Simulation summary

Compound & System & Functional & Remark & d$_{min}$(Co–Co) [Å] & Maximum Co–Co bond length [Å] & Co–W bond length to the adsorbate [Å] \\
\hline
bare Co(0001) surface & surface Co atom (bonded to 9 Co, and to W of the adsorbate; level with the adsorbate-free surface's top heavy atom; one of 2 alike) beside the adsorbed product of the step W(CO)5* → W(CO)4* + CO* (earlier: W(CO)6 dissociates at its bond to CO), coverage 1.19 per nm² & r2SCAN+rVV10 & the product may have lower forms & 2.40 & 2.53 & 2.60 \\